Computed values

## cadmium metastannate (CdSnO₃) (C2/m, monoclinic), ε_[010] = +2.4%, uniaxial
r²SCAN results
energy relative to the unstrained cell: 4.384 meV/atom
uniaxial stress, positive in tension: 4.346 GPa

## wurtzite Si₀.₅Ge₀.₅ (P6₃mc, hexagonal), uniaxial ε_[0001] = -3.6%, ε_⊥ = 0
Tersoff (force field) results
energy relative to the unstrained cell: 16.10 meV/atom
uniaxial stress, positive in tension: -6.879 GPa

## Mg2ZnO3 (C2/m), -2% biaxial strain in the (010) plane
rigid-ion Morse (force field) results
energy relative to the unstrained cell: 8.624 meV/atom
mean in-plane stress, positive in tension: -7.579 GPa

## tungsten disulfide (WS₂) (P6₃/mmc, hexagonal), (0001)-plane biaxial strain: -1.2%
PBE+D3(BJ) results
energy relative to the unstrained cell: 5.128 meV/atom
mean in-plane stress, positive in tension: -3.815 GPa

## MgZn₂O₃ (Cc, monoclinic), ε_[001] = -1.5%, uniaxial
MACE-MPA-0 (machine-learned potential) results
energy relative to the unstrained cell: 0.993 meV/atom
uniaxial stress, positive in tension: -1.716 GPa

## Al₃P₂As (P3m1, trigonal), strained +3.38% in shear between [112̄0] and [11̄00]
GFN1-xTB (tight binding) results
energy relative to the unstrained cell: 2.938 meV/atom
shear stress: 1.296 GPa

## Sn2BiSb3Te8 (Cm), -0.75% biaxial strain in the (100) plane
rev-vdW-DF2 results
energy relative to the unstrained cell: 0.773 meV/atom
mean in-plane stress, positive in tension: -0.497 GPa

## AlScTa₂O₈ (P2, monoclinic), ε_[001] = +2%, uniaxial
SevenNet-l3i5 (machine-learned potential) results
energy relative to the unstrained cell: 3.335 meV/atom
uniaxial stress, positive in tension: 4.834 GPa

## wurtzite MgO (P63mc), +3% shear strain between [11-20] and [1-100]
MACE-MPA-0 (machine-learned potential) results
energy relative to the unstrained cell: 1.743 meV/atom
shear stress: 1.534 GPa

## indium(III) telluride (In₂Te₃) (Imm2, orthorhombic), ε_[001] = +3%, uniaxial
PBE+D3(BJ) results
energy relative to the unstrained cell: 2.323 meV/atom
uniaxial stress, positive in tension: 0.705 GPa

## InGaAlP₃ (P3m1, trigonal), strained +3% in shear between [0001] and [112̄0]
r²SCAN results
energy relative to the unstrained cell: 2.497 meV/atom
shear stress: 1.202 GPa

## cesium silver indium chloride double perovskite, ε_[111] = +2%, uniaxial
MACE-MPA-0+D3(BJ) (machine-learned potential) results
energy relative to the unstrained cell: 1.003 meV/atom
uniaxial stress, positive in tension: 0.552 GPa

## CdHgZnSe₃ (Imm2, orthorhombic), uniaxial ε_[100] = -2.25%, ε_⊥ = 0
Stillinger-Weber (force field) results
energy relative to the unstrained cell: 4.157 meV/atom
uniaxial stress, positive in tension: -2.291 GPa

## Tl2OsCl3Br3 (Fmm2), +1.2% biaxial strain in the (001) plane
SevenNet-l3i5 (machine-learned potential) results
energy relative to the unstrained cell: 0.353 meV/atom
mean in-plane stress, positive in tension: 0.147 GPa

## cubic yttrium oxide, (001) plane strained biaxially by +2.4%, remaining dimensions unchanged
PBEsol results
energy relative to the unstrained cell: 15.96 meV/atom
mean in-plane stress, positive in tension: 7.218 GPa

## CaCdGeP₂ (P6₃mc, hexagonal), ε_[112̄0] = -1%, uniaxial
r²SCAN results
energy relative to the unstrained cell: 0.640 meV/atom
uniaxial stress, positive in tension: -0.873 GPa

## BaSrZr₂O₆ (P4/mmm, tetragonal), (001)-plane biaxial strain: -1%
rigid-ion Morse (force field) results
energy relative to the unstrained cell: 4.117 meV/atom
mean in-plane stress, positive in tension: -4.652 GPa

## HfZr2TiO8 (C222), -1.6% uniaxial strain along [001]
PBEsol results
energy relative to the unstrained cell: 1.314 meV/atom
uniaxial stress, positive in tension: -1.968 GPa

## gamma-dicalcium silicate, (010)-plane biaxial strain: +2.4%
rigid-ion Morse (force field) results
energy relative to the unstrained cell: 7.445 meV/atom
mean in-plane stress, positive in tension: 3.506 GPa

## 21R-silicon carbide, (0001)-plane biaxial strain: +1.6%
PET-MAD-S 1.6 (machine-learned potential) results
energy relative to the unstrained cell: 8.871 meV/atom
mean in-plane stress, positive in tension: 8.322 GPa

## AlB₅N₆ (R32, rhombohedral), (0001)-plane biaxial strain: +1%
GFN1-xTB (tight binding) results
energy relative to the unstrained cell: 5.468 meV/atom
mean in-plane stress, positive in tension: 8.398 GPa

## wurtzite gallium nitride, (0001)-plane biaxial strain: +1%
PET-OMAD-S (machine-learned potential) results
energy relative to the unstrained cell: 2.910 meV/atom
mean in-plane stress, positive in tension: 3.990 GPa

## CdI2-type nickel dioxide, (0001) plane strained biaxially by +1.5%, remaining dimensions unchanged
LDA results
energy relative to the unstrained cell: 6.119 meV/atom
mean in-plane stress, positive in tension: 7.111 GPa

## germanium (Ge) (P4₃2₁2, tetragonal), ε_[110] = -0.75%, uniaxial
PBE results
energy relative to the unstrained cell: 0.371 meV/atom
uniaxial stress, positive in tension: -0.706 GPa

## FePt2Ni (P4/mmm), +1% biaxial strain in the (110) plane
MACE-MPA-0 (machine-learned potential) results
energy relative to the unstrained cell: 3.061 meV/atom
mean in-plane stress, positive in tension: 3.538 GPa

## ordered Sn₀.₅Si₀.₅O₂ (Cmmm, orthorhombic), (100) plane strained biaxially by -4.5%, remaining dimensions unchanged
MACE-MPA-0 (machine-learned potential) results
energy relative to the unstrained cell: 80.21 meV/atom
mean in-plane stress, positive in tension: -31.67 GPa

## GeBi₂Te₄ (R3m, rhombohedral), (0001)-plane biaxial strain: +1.5%
r2SCAN+rVV10 results
energy relative to the unstrained cell: 3.169 meV/atom
mean in-plane stress, positive in tension: 1.022 GPa

## Na₆O₂BrI (P4/mmm, tetragonal), (100)-plane biaxial strain: -0.5%
MACE-MPA-0 (machine-learned potential) results
energy relative to the unstrained cell: 0.218 meV/atom
mean in-plane stress, positive in tension: -0.333 GPa

## Rb2KInF6 (Fm-3m), +2.4% biaxial strain in the (001) plane
SevenNet-l3i5 (machine-learned potential) results
energy relative to the unstrained cell: 4.866 meV/atom
mean in-plane stress, positive in tension: 1.507 GPa

## CdZn₅S₃Se₃ (P3m1, trigonal), strained +0.75% in shear between [11̄00] and [112̄0]
MACE-MPA-0 (machine-learned potential) results
energy relative to the unstrained cell: 0.119 meV/atom
shear stress: 0.221 GPa

## CuAu-ordered In₀.₅Ga₀.₅Sb, ε_[100] = -2.4%, uniaxial
MACE-MPA-0 (machine-learned potential) results
energy relative to the unstrained cell: 3.522 meV/atom
uniaxial stress, positive in tension: -1.427 GPa

## WGeSi (I4mm, tetragonal), (001) plane strained biaxially by +1.5%, remaining dimensions unchanged
PET-OMAD-S (machine-learned potential) results
energy relative to the unstrained cell: 9.147 meV/atom
mean in-plane stress, positive in tension: 6.686 GPa